Calculated properties

formula, symmetry, method, result
Mn-Fe-Ir compound MnFeIr4, "P4/mmm, no. 123", DFT (r2SCAN), density 17.82 g/cm³; energy above competing phases 49 meV/atom; cohesive energy 6.25 eV/atom; states at Fermi level 0.76 per eV per atom
KFeO2, Pna21, hybrid DFT (HSE06), band gap by HSE06 4.72 eV
PtCd3Zn, R-3m, DFT (r2SCAN), net magnetic moment 0.00 μB per atom
rubidium tantalum telluride Rb3TaTe5, "P63/m, no. 176", DFT (r2SCAN), volume 37.7 Å³ per atom